Simulation summary

[DFT (PBEsol)] amorphous SiO₂ with 4.1 OH/nm², band of the antisymmetric C-H stretch of CH3 bonded to Si (4 modes per cell) at the reacting site after the step O-H* + SiMe3(OEt) → O-SiMe2(OEt)* + CH4, 1.5 nm² cell (remark: such values missed their lab check in r2SCAN+rVV10; one small patch, and a learned potential made the glass; the product may have lower forms): harmonic wavenumber (intensity-weighted mean) = 3044 cm-1